Computed values

When Eu2Te4O11 (C2/c, #15) is calculated with DFT (r2SCAN), the bulk over shear modulus is 1.48, the longitudinal sound speed is 3.96 km/s, the transverse sound speed is 2.36 km/s, the mean sound speed is 2.61 km/s, the Debye temperature is 315 K and the minimum lattice thermal conductivity is 0.79 W/(m K).
When SrMnSi (P4/nmm, #129) is calculated with DFT (r2SCAN), the bulk over shear modulus is 1.29, the longitudinal sound speed is 4.87 km/s, the transverse sound speed is 3.00 km/s, the mean sound speed is 3.31 km/s, the Debye temperature is 345 K and the minimum lattice thermal conductivity is 0.74 W/(m K).